SiO2/4H-SiC (polar faces), C atom (bonded to 1 C at 1.47 Å and 3 Si at 1.83 to 1.92 Å; bonded to the added C; 3.4 Å into the 4H-SiC from the interface at the C face (000-1) of 4H-SiC) at interstitial C (charge -1; spin moment 1 μB; 2.2 Å into the 4H-SiC from the interface at the C face (000-1) of 4H-SiC) in a stack / PBEsol ΔSCF on HSE06 geometries (remark: atoms' shifts narrowly missed their lab check; one small model of the interface; the mean of any spin-split line) / core-level C 1s binding-energy shift (relative to the mean line inside the 4H-SiC without the defect): -0.31 eV
polar o-HfO2 co-doped on the cation sublattice with Si (6.25%) and Ce (6.25%), mechanically free, single Hf28Si2Ce2O64 SQS, monodomain, long axis as 1, polarization as 3, sign of P taken from the fluorite reference / LDA (remark: not checked against measurements) / elastic constant C44: 80 GPa / elastic constant C55: 62 GPa / elastic constant C66: 108 GPa